Calculated properties

1. S3SeTiW, two-dimensional crystal: DFT-PBEsol (remark: doubtful) work function 6.02 eV
2. ZrSnSe4, sheet, +0.75% biaxial strain in its plane: revPBE work function 5.90 eV
3. HfSe4Sn, two-dimensional crystal: DFT (r2SCAN) work function 5.94 eV
4. TaTe4W, two-dimensional crystal, in-plane strain: -1.5%, biaxial: DFT-PBE work function 4.70 eV
5. GeHgSe2, two-dimensional crystal: DFT (LDA) (remark: doubtful) work function 5.46 eV
6. Hf2Se6Ti, two-dimensional crystal, uniaxial ΔL/L0 = -1% along the in-plane direction orthogonal to a shortest lattice vector: DFT-PBEsol work function 5.25 eV
7. FNPbSn, two-dimensional crystal, in-plane strain: +2.4%, biaxial: WC (remark: doubtful: it relaxed to a cell whose proportions differ from the given one's by over 8%) work function 4.78 eV
8. NbS4W, two-dimensional crystal, in-plane strain: +1%, biaxial: DFT (LDA) work function 6.20 eV
9. SnTe4Zr, two-dimensional crystal, in-plane strain: +2%, biaxial: DFT-PBE work function 5.40 eV
10. VWS2Se2, sheet, on the lattice of NbWS2Se2: rSCAN work function 5.81 eV
11. PdS6Ta2, two-dimensional crystal, in-plane strain: +1.5%, biaxial: DFT-PBEsol work function 5.55 eV
12. HfSe6VZr, two-dimensional crystal, in-plane strain: +2%, biaxial: hybrid DFT (HSE06) (remark: doubtful: this k-mesh is coarse for a metal) work function 5.66 eV
13. Se8SnTa3, two-dimensional crystal, constrained to the Ti3SnSe8 lattice: DFT (LDA) work function 5.12 eV
14. S2Ta, two-dimensional crystal: DFT-PBE work function 5.93 eV
15. NbTe2, sheet, -1.2% biaxial strain in its plane: PBEsol+SOC work function 5.01 eV
16. AlSe4V, two-dimensional crystal, in-plane strain: +1.5%, biaxial: DFT-PBEsol work function 5.56 eV
17. MoSe4Zr, two-dimensional crystal, uniaxial ΔL/L0 = +1% along the in-plane direction orthogonal to a shortest lattice vector: DFT-PBE (remark: doubtful: the cell may not be fully relaxed) work function 5.61 eV
18. HfS2TaTe2, two-dimensional crystal, in-plane strain: -0.5%, biaxial: DFT (LDA) work function 4.72 eV
19. Nb2S3Se, sheet, +4.8% biaxial strain in its plane: DFT-PBE (remark: doubtful) work function 6.06 eV
20. HfSe8Sn2Zr, two-dimensional crystal: vdW-DF2 (remark: doubtful) work function 6.12 eV
21. Te4TiZr, two-dimensional crystal: DFT-PBEsol work function 4.92 eV
22. BiIn2SbTe6, two-dimensional crystal, +1% uniaxial strain along the shortest lattice vector: DFT-PBEsol (remark: doubtful) work function 5.26 eV
23. NbSe2, two-dimensional crystal, in-plane strain: -2.4%, biaxial: DFT-PBE work function 5.47 eV
24. C12Cd, two-dimensional crystal: DFT-PBE work function 4.24 eV
25. SSe3Sn3Te2, two-dimensional crystal: DFT-PBEsol (remark: doubtful) work function 5.38 eV
26. FeBr2, sheet, on the lattice of CuBr2: optB88-vdW work function 5.73 eV
27. C, sheet, +1% uniaxial strain in its plane, at right angles to a shortest lattice vector: revPBE work function 4.19 eV
28. HfSe4V, two-dimensional crystal, uniaxial Δa/a0 = +1% at fixed transverse dimensions, with a the shortest lattice vector: DFT-PBEsol work function 5.38 eV
29. HfPtSe3Te, two-dimensional crystal, in-plane strain: +0.8%, biaxial: DFT-PBEsol (remark: doubtful) work function 4.58 eV
30. AlSe2TaTe2, two-dimensional crystal: HSEsol (remark: doubtful: this k-mesh is coarse for a metal) work function 5.10 eV
31. MoSe2, two-dimensional crystal: DFT (r2SCAN) work function 4.68 eV
32. BrSbSe2Sr, two-dimensional crystal: DFT (r2SCAN) work function 4.68 eV